[G0W0@r2SCAN] LaCu2Ga8 [I4/mmm], start: r²SCAN: τe at 2 eV (G₀W₀) = 16.7 fs, electron inelastic mean free path λ at 2 eV in the G0W0 approximation = 3.0 nm, G0W0 quasiparticle lifetime of holes 2 eV below the Fermi level = 12.0 fs, inelastic scattering length of holes at 2 eV in the G0W0 approximation = 6.8 nm, electron inelastic mean free path λ at 5 eV in the G0W0 approximation = 1.3 nm
[G0W0@r2SCAN] BiCu3S4 [Pmn21]: τe at 2 eV (G₀W₀) = 9.0 fs, electron inelastic mean free path λ at 2 eV in the G0W0 approximation = 1.6 nm, electron inelastic mean free path λ at 5 eV in the G0W0 approximation = 0.9 nm, G0W0 quasiparticle lifetime of holes 2 eV below the Fermi level = 1.5 fs, inelastic scattering length of holes at 2 eV in the G0W0 approximation = 0.1 nm
[G0W0@r2SCAN] MoCu3Ga3 [R-3m], start: r²SCAN: τe at 2 eV (G₀W₀) = 9.6 fs, electron inelastic mean free path λ at 2 eV in the G0W0 approximation = 5.2 nm, G0W0 quasiparticle lifetime of holes 2 eV below the Fermi level = 6.0 fs, inelastic scattering length of holes at 2 eV in the G0W0 approximation = 0.7 nm, electron inelastic mean free path λ at 5 eV in the G0W0 approximation = 2.1 nm
[G0W0@r2SCAN] Ag2Te5 [R-3m], start: r²SCAN: τe at 2 eV (G₀W₀) = 3.0 fs, electron inelastic mean free path λ at 2 eV in the G0W0 approximation = 1.2 nm, G0W0 quasiparticle lifetime of holes 2 eV below the Fermi level = 5.3 fs, inelastic scattering length of holes at 2 eV in the G0W0 approximation = 4.1 nm, electron inelastic mean free path λ at 5 eV in the G0W0 approximation = 1.6 nm
[G0W0@r2SCAN] TiGa3 [I4/mmm], start: r²SCAN: τe at 2 eV (G₀W₀) = 5.2 fs, electron inelastic mean free path λ at 2 eV in the G0W0 approximation = 1.6 nm, G0W0 quasiparticle lifetime of holes 2 eV below the Fermi level = 9.9 fs, inelastic scattering length of holes at 2 eV in the G0W0 approximation = 5.6 nm, electron inelastic mean free path λ at 5 eV in the G0W0 approximation = 1.0 nm
[G0W0@r2SCAN] Ag2Sn [P-3m1]: τe at 2 eV (G₀W₀) = 14.4 fs, electron inelastic mean free path λ at 2 eV in the G0W0 approximation = 18.7 nm, electron inelastic mean free path λ at 5 eV in the G0W0 approximation = 4.6 nm, G0W0 quasiparticle lifetime of holes 2 eV below the Fermi level = 11.1 fs, inelastic scattering length of holes at 2 eV in the G0W0 approximation = 11.5 nm
[G0W0@r2SCAN] CuPdTe [Pnma], start: r²SCAN: τe at 2 eV (G₀W₀) = 10.9 fs, electron inelastic mean free path λ at 2 eV in the G0W0 approximation = 6.3 nm, G0W0 quasiparticle lifetime of holes 2 eV below the Fermi level = 5.1 fs, inelastic scattering length of holes at 2 eV in the G0W0 approximation = 0.5 nm, electron inelastic mean free path λ at 5 eV in the G0W0 approximation = 1.3 nm
[G0W0@r2SCAN] TiHg2 [P-3m1]: τe at 2 eV (G₀W₀) = 1.5 fs, electron inelastic mean free path λ at 2 eV in the G0W0 approximation = 0.6 nm, electron inelastic mean free path λ at 5 eV in the G0W0 approximation = 1.0 nm, G0W0 quasiparticle lifetime of holes 2 eV below the Fermi level = 3.2 fs, inelastic scattering length of holes at 2 eV in the G0W0 approximation = 2.9 nm